First-principles data

MnSn2Te4 in C2/m / r2SCAN+rVV10 / formation energy: -0.29 eV atom⁻¹
Ti$_2$VFe$_5$B$_2$ in P4/mbm, no. 127 / r²SCAN / formation energy: -0.31 eV atom⁻¹
C$_{24}$H$_{23}$NO$_5$S in P1, no. 1 / r2SCAN+rVV10 / formation energy: -0.20 eV atom⁻¹
Cs$_2$CeU$_2$Se$_6$ in C2/m, no. 12 / r2SCAN+rVV10 / formation energy: -1.76 eV atom⁻¹